When HfGeW2O10 [Pmm2] is calculated with PBE (remark: doubtful: the cell and its end members may not have kept one structure), the energy of mixing from HfWO5 and GeWO5 in the Pmma structure is -15.49 meV/atom.